Computed values

PBE+D3(BJ) run on B3PN2 (space group Imm2) finished: energy of mixing from BP and BN in the F-43m structure = 446.4 meV/atom